Computed values

RPBE predicts that Cr at a substitutional site in face-centered cubic elemental silver (remark: the same calculation in PBEsol missed its lab check) has a relaxation volume of -1.6 Å³, a slope of the formation energy with tensile biaxial strain in the (111) plane of 8 meV/% and a slope of the formation energy with tensile strain under uniaxial stress along [100] of 1 meV/%.
rev-vdW-DF2 predicts that an adsorbed indium cluster of 6 atoms on clean monoclinic HfO2(-111) (lowest form found, unreacted with the surface) (remark: the same calculation in r2SCAN+rVV10 missed its lab check; a larger cell may hold a lower, longer shape; the flat form isn't level) has a binding energy per atom against isolated adatoms (positive if bound) of 0.60 eV, an energy to detach one atom as an isolated adatom of 0.85 eV, a binding energy per atom against free atoms (positive if bound) of 1.92 eV, an energy to split into adsorbed clusters of 4 and 2 atoms of 1.09 eV and an energy to split into adsorbed clusters of 3 and 3 atoms of 1.25 eV.
rev-vdW-DF2 gives the reaction Al(C2H5)Cl2* → AlCl2* + C2H5* on Al/Rh-terminated RhAl(110) a Al-C distance in the transition state (breaking bond) of 2.85 Å, a magnitude of the transition state's imaginary frequency (rigid slab) of 70 cm-1, a net Bader charge on the adsorbate in the transition state of 0.15 e and a zero-point correction to the forward barrier of -0.02 eV.
r2SCAN+rVV10 on rescaled r2SCAN geometries gives O trapped at a vacancy in gold [Fm-3m, cubic] (remark: not checked against measurements) a log10 of the vacancies per host atom needed to trap half of the O (100 °C) of -7.5, a log10 of the vacancies per host atom needed to trap half of the O (400 °C) of -4.6 and a log10 of the vacancies per host atom needed to trap half of the O (800 °C) of -3.2.
LAK on r2SCAN geometries predicts that InP (space group F-43m) doped with 7.3×10²⁰ cm⁻³ Si occupying 3.7% of the In sublattice (periodic array of neutral dopants, at the undoped r2SCAN+rVV10 lattice, no spin-orbit coupling) (remark: not checked against measurements) has a Fermi level above the conduction band edge (undoped host with as many electrons in rigid bands) of 0.840 eV and a density of states at the Fermi level (undoped host with as many electrons in rigid bands) of 5.9e+21 per eV per cm³.
r²SCAN gives an O atom (neighbours Ga at 1.85 Å (which has 3 O), Zn at 1.93 Å (4 O), In at 2.09 Å (6 O); 3.51 Å from the defect) at an O vacancy (charge +1; the missing O was bonded to 1 In, 1 Ga and 1 Zn; nearest metals Zn at 1.9 Å, Ga at 2.0 Å, In at 2.6 Å, Ga at 2.6 Å and In at 2.9 Å) in amorphous InGaZnO4 (a-InGaZnO4) (remark: not checked against measurements; a learned potential made the glass; it may ionize in a larger cell; this form is never the stable one in HSE06) an isotropic ¹⁷O hyperfine coupling of -24.4 MHz, a principal ¹⁷O hyperfine value (smallest in size) of -13.0 MHz, a principal ¹⁷O hyperfine value (middle in size) of -13.4 MHz and a principal ¹⁷O hyperfine value (largest in size) of -46.7 MHz.
HSE06 on r2SCAN+rVV10 geometries predicts that Ga0.75Sc0.25N, layered hexagonal, buckling suppressed by constraint, Lu dopant on 8.33% of cation sites (stress-free, one quasi-random Ga32Sc12Lu4N48 cell) (remark: not checked against measurements) has a highest filled level relative to the wurtzite phase's (aligned at the anions) of 0.84 eV and a lowest empty level relative to the wurtzite phase's (aligned at the anions) of -0.10 eV.
scalar-relativistic LDA gives a free pair of neutral zinc and hafnium atoms (lowest electronic state found, relative to the separate atoms) (remark: not checked against measurements) an interaction energy (0.8 Å apart) of 420.9 eV and an interaction energy (0.9 Å apart) of 250.2 eV.
LDA predicts that a stack of two α-In2Se3-type Ga2S3 quintuple layers in the AcBbA BcCaB configuration with their tetrahedrally coordinated sides toward the van der Waals gap (sites lettered from the bottom, anions in capitals) (remark: not checked against measurements) has an interlayer spacing between the facing atomic planes of 3.024 Å, an electrostatic potential step (vacuum above minus below) of -15.6 mV, an interlayer shear mode of rigid layers of 16.2 cm-1, an interlayer breathing mode of rigid layers of 28.3 cm-1 and a mean electrostatic potential at the upper layer's atoms minus the lower's of -17.7 mV.
PBEsol + Boltzmann transport with a constant relaxation time predicts that YAgSb2 [P4/nmm] (r2SCAN structure) (remark: the same calculation in r2SCAN missed its lab check on Hall coefficients for a constant mean free path; a component's sign depends on the scattering that is assumed; may not be converged; so anisotropic that a polycrystal's value can lie far from the mean) has an ordinary weak-field Hall coefficient at 295 K (negative if electron-like) (field along a) of -12.4 ×10⁻¹⁰ m³/C, an ordinary weak-field Hall coefficient at 295 K (negative if electron-like) (field along c) of -0.564 ×10⁻¹⁰ m³/C and an ordinary weak-field Hall coefficient at 295 K (negative if electron-like) (averaged over directions) of -8.45 ×10⁻¹⁰ m³/C.
ωB97M-V/SMD//B3LYP-D4 gives the second transition state in the aqueous cleavage of the Si-O bond of SiF3-OSiH3 (a cluster model of SiO2) by water (helped by F⁻) (3 further explicit waters, etchant at 1 mol/L, associative path; at this point: Si-O forms) a Si-O Wiberg bond order (bond to the leaving group) of 0.68, an intrinsic atomic orbital charge on the central Si of 2.02 e, an intrinsic atomic orbital charge on the leaving O of -1.03 e and a Si-O Wiberg bond order (forming bond) of 0.07.
scalar-relativistic LDA gives a free pair of neutral neon and vanadium atoms (lowest electronic state found, relative to the separate atoms) (remark: not checked against measurements) an interaction energy (0.125 Å apart) of 11289.7 eV, an interaction energy (0.15 Å apart) of 8206.8 eV, an interaction energy (0.2 Å apart) of 4696.0 eV, an interaction energy (0.25 Å apart) of 2922.3 eV, an interaction energy (0.3 Å apart) of 1954.5 eV and an interaction energy (0.35 Å apart) of 1381.8 eV.